compound  symmetry  case  functional  shear modulus [GPa]  elastic modulus (E) [GPa]
N₂SSr₂  I4₁/amd  -  r2SCAN  36  90
AlMn₅Ti₄  P4/m  -  r2SCAN  40  98
tetragonal CuO₂Sr  -  -  r2SCAN+U  74  185
Bi₃Ni₃O₁₁  Pn3̄  -  r2SCAN  81  212
Ca₄PbTe₅  I4/m  -  r2SCAN+rVV10  26  65
Mn₄Ti₅  P3̄1m  -  r2SCAN  38  91
PbRb₂Sn  C2/c  -  r2SCAN+rVV10  6  15
K2O  Fd-3m  -  r2SCAN  6  16
GeMn₂Pt  P4/mmm  -  r2SCAN  54  142
AsNaO₅Tc  Pna2₁  -  r2SCAN  45  108
γ-copper pyrovanadate  -  -  r2SCAN+U  40  103
AlInMnSe₄  I4̄  -  r2SCAN+rVV10  18  45
MgSc2S4  Pbam  -  r2SCAN  33  86
BeSiTh₂  Amm2  -  r2SCAN  47  116
Be₃SiW₂  P6₃/mmc  -  r2SCAN  171  414
Mg₂O₃V  Cm  -  r2SCAN+U  125  302
InGaGe2Te  Imma  -  r2SCAN+rVV10  27  69
KScTe₂  R3̄m  -  r2SCAN+rVV10  22  55
Fe₂Rh₃Sn₃Ti₂Zr  P3m1  -  r2SCAN  70  183
Be₃Co₄Rh₅  P4/mmm  -  PBEsol  106  276
B₁₀Ir₃Os₇  P6̄m2  without spin polarization  r2SCAN  178  458
CFe₂Mo₃  P4₁32  -  r2SCAN  82  222
AsSe₂  P1̄  -  r2SCAN+rVV10  8  19
F₄Fe₃GaO₄  P1  -  r2SCAN+U  54  144